Formula; Symmetry; Case; Functional; Remark; Result; experimental value
KGd2CuS4 (potassium gadolinium copper sulfide); Cmcm, #63; -; HSE06; -; "Λ50 at room temperature (phonon BTE, HSE06) 33.4 nm; four-phonon scattering rate normalized to the total rate for heat-carrying phonons at room temperature (BTE at the HSE06 level) 14.2 %"; -
Tl2Ru2O7; Fd-3m; -; r2SCAN; -; K0 174 GPa; -
MgGa2SnN4; Pmn21; (110) surface; r2SCAN+rVV10; -; surface energy 1.79 J m⁻²; -
intermetallic Sc2Fe3Al; P63/mmc, #194; -; r2SCAN; -; "shear modulus 67 GPa; Young's modulus 166 GPa"; -
LiTh2S3 (lithium thorium sulfide); P-3m1, #164; -; r2SCAN; -; "shear modulus 28 GPa; Young's modulus 73 GPa"; -
Ag2HgSiSeS3; Cm, #8; temperature: 300, carriers: electrons, doping: 19; r2SCAN; -; "AMSET electron mobility along the second-best axis at room temperature 115 cm²/Vs; POP share of the total electron scattering rate at room temperature (pure crystal) 96 %; electron POP scattering rate at room temperature (undoped crystal) 78.6 per ps; μe (n = 10¹⁹ cm⁻³, 300 K, AMSET) 90 cm²/Vs; σ (AMSET, ne = 10¹⁹ cm⁻³, T = 300 K) 145 S/cm; n-type PF_max at room temperature (AMSET, best axis) 2.3 μW/(cm K²)"; -
K2SrTa2O7; I4/mmm; -; r2SCAN with the gap of HSE06, with independent particles; -; "highest principal refractive index n_max (λ → ∞) 1.96; E0 (Wemple-DiDomenico model) 9.3 eV"; -
ZnMnTi2O6 (zinc manganese titanium oxide); R3, #146; start: r²SCAN; spin-polarised G₀W₀@r2SCAN (with r2SCAN+U's spin-orbit coupling added); -; "r2SCAN+G0W0 band gap with SOC 3.28 eV; CBM exchange splitting Δex (G₀W₀/r²SCAN + SOC) 0.00 eV; E(lowest empty d) − E_CBM (G₀W₀/r²SCAN + SOC) 0.00 eV"; -
LiSr2Ge (lithium strontium germanide); R3m, #160; -; rev-vdW-DF2; the magnetic order is undecided; net magnetization 0.13 μB/atom; -
Cd3I2 (cadmium iodide); C2/m, #12; -; HSE06; -; calculated band gap 0.92 eV; -
BiZrO4 (bismuth zirconium oxide); P-1, #2; -; HSE06; -; calculated band gap 2.10 eV; -
Zn2TeS; I-42d, #122; -; DD-r2SCANH with spin-orbit coupling; -; calculated band gap 2.81 eV; ZnS0.5Te0.5 (alloy): band gap = 2.36 eV
Sc3Se4; Cmmm; -; phonons alone in r2SCAN, at 300 K; -; "electronic mean free path ℓ at room temperature from r²SCAN, with any spin–orbit coupling correction included 9.2 nm; r2SCAN electron-phonon resistivity at room temperature, SOC-corrected where applicable 28.57 μΩ cm"; -
rock salt mercury(II) telluride; Fm-3m, #225; -; r2SCAN+rVV10, for the best-conducting or the mean polarisation; -; lowest plasmon energy ħω_p (highest-conductivity or averaged polarization) 1.37 eV; -
K5AuP2 (potassium gold phosphide); P63/mmc, #194; -; HSE06; -; calculated band gap 1.16 eV; -
TiV2O6; Cm; -; Boltzmann equation in r2SCAN+U; -; "proportion of κ_lat due to intermode phonon tunnelling at room temperature (Boltzmann transport, r²SCAN+U) 5.00 %; mode-averaged phonon linewidth normalized by frequency at room temperature in r2SCAN with a Hubbard U correction 2.4 %"; -
Zr5Ge3 (zirconium germanide); P63/mcm, #193; -; r2SCAN+rVV10; -; net magnetization 0.00 μB/atom; -
BeZnSi2P4; I-4, #82; -; perturbation theory (r2SCAN); -; ε_inf specified in the AMSET settings 9.1; -
intermetallic HoMg2Co9; R-3m, #166; -; r2SCAN; -; "crystallographic density Dx 7.67 g/cm^3; energy above the convex hull of competing phases 21 meV per atom; density of states at the Fermi energy 0.67 per eV per atom"; -
Au2ThF8; P-1; -; r2SCAN+rVV10; -; "shear modulus 18 GPa; Young's modulus 46 GPa"; -
beta-trisilicon tetranitride; -; -; HSE06; -; maximum directional lattice thermal conductivity κ_lat at room temperature (BTE with HSE06 force constants) 325.13 W/m-K; -
TlDyCl4; C2/c; -; HSE06; 4f levels left out; "calculated minimum direct band gap 5.63 eV; calculated band gap in the presence of spin-orbit coupling 5.40 eV"; -
BeGeN2; Pna21, #33; -; PBEsol, with the gap widened to HSE06's; -; "ε∞ (scissor-corrected to the HSE06 gap) 4.7; static permittivity εs (HSE06-corrected band gap) 9.0"; -
kagome-staircase nickel orthovanadate; -; temperature: 300; Boltzmann equation in r2SCAN+U+rVV10; without scattering by spins; "directionally averaged lattice thermal conductivity κ_lat at room temperature from r2SCAN+U with van der Waals corrections 13.9 W/m-K; lattice thermal conductivity along the least conductive direction at room temperature (BTE, r2SCAN+U) 11.79 W/m-K; κ_lat anisotropy ratio (max/min) at room temperature from BTE calculations using r2SCAN with a Hubbard U correction 1.29"; -
chalcopyrite copper gallium ditelluride; I-42d, #122; temperature: 300, mass of: Cu, mass: 7.0; Boltzmann equation in r2SCAN+rVV10, with Cu's mass set to 7; -; "share of κ_lat due to interband phonon tunnelling at room temperature (r2SCAN, Boltzmann equation, mass substitution on one element) 0.00 %; relative weight of four-phonon processes in the scattering of heat-conducting phonons at room temperature after changing the mass of one atomic species (r2SCAN Boltzmann transport) 18.0 %; Λ50 at room temperature (phonon BTE, r2SCAN, mass of one element changed) 570.3 nm; κL along a at room temperature (BTE, r2SCAN, one element's mass modified) 28.36 W/m-K; r2SCAN lattice thermal conductivity κ_lat in the b direction at room temperature from the Boltzmann transport equation with one element's mass altered 28.36 W/m-K; c-axis lattice thermal conductivity at room temperature from the Boltzmann transport equation in r2SCAN with the atomic mass of one element altered 26.70 W/m-K"; -
SrGeTeO6; P312, #149; temperature: 300; HSE06; -; κL along c at room temperature (HSE06, phonon BTE) 5.47 W/m-K; -
Ho3ScO6 (holmium scandium oxide); R-3, #148; -; Boltzmann equation in r2SCAN; -; "fractional contribution of intermode tunnelling to κph at room temperature from the phonon Boltzmann equation in r2SCAN 2.97 %; κL anisotropy (max/min) at room temperature from the r²SCAN phonon BTE 1.14; lowest directional κL at room temperature (r2SCAN) 11.35 W/m-K; average phonon linewidth-to-frequency ratio at room temperature from the Boltzmann transport equation with r2SCAN 1.45 %; lattice thermal conductivity (κxx + κyy + κzz)/3 at room temperature (r2SCAN, BTE) 12.41 W/m-K"; -
type-I clathrate Ba4Si23; -; -; r2SCAN, quasi-harmonic to first order; -; "r²SCAN orientation-averaged coefficient of linear thermal expansion at room temperature 14.25 10⁻⁶/K; mean αL (r²SCAN, 300–1000 K) 15.5 10⁻⁶/K; average Grüneisen parameter at room temperature (r2SCAN) 1.87; (∂P/∂T)_V at room temperature (r2SCAN) 3.38 MPa/K"; linear thermal expansion coefficient = 12 10⁻⁶/K (type I clathrate, 298 K)
tetragonal spinel cupric chromite; -; gap: own, wavelength: 193, period: 100, width: 30, height: 150; r2SCAN+U, with independent particles; -; "n_film(193 nm) 2.38; film extinction coefficient at 193 nm 1.32"; -
Y2SnSe; I41/amd; -; r2SCAN; "without scattering by electrons; metallic, and in good metals electrons carry most of the heat; the lattice part leaves out scattering by electrons, so may be too high"; "a-axis lattice thermal conductivity at room temperature (r2SCAN, phonon BTE) 13.39 W/m-K; lattice thermal cond. κ_latt ∥ b (T = 300 K, r2SCAN, Boltzmann eq.) 13.39 W/m-K; c-axis lattice thermal conductivity at room temperature from the Boltzmann transport equation with r2SCAN 8.28 W/m-K; average LTC at room temperature excluding isotope scattering, from r2SCAN Boltzmann transport calculations 12.12 W/m-K; r2SCAN Boltzmann-transport lattice thermal conductivity κl along the best-conducting direction at room temperature 13.39 W/m-K"; -
ZnIn2GeN4; I-42m, #121; -; r2SCAN+rVV10; -; "a-axis lattice thermal conductivity at room temperature (r2SCAN, phonon BTE) 41.93 W/m-K; lattice thermal cond. κ_latt ∥ b (T = 300 K, r2SCAN, Boltzmann eq.) 41.93 W/m-K; c-axis lattice thermal conductivity at room temperature from the Boltzmann transport equation with r2SCAN 40.23 W/m-K; cutoff MFP giving half of the total lattice thermal conductivity at room temperature by the BTE with the r2SCAN meta-GGA 206.8 nm; average LTC at room temperature excluding isotope scattering, from r2SCAN Boltzmann transport calculations 42.93 W/m-K; fractional four-phonon contribution to the inverse lifetime of heat-carrying phonons at room temperature from Boltzmann transport theory at the r2SCAN level 4.4 %"; -
BiMg2GaN4 (bismuth magnesium gallium nitride); Pmn21, #31; -; r2SCAN; -; net magnetization 0.00 μB/atom; -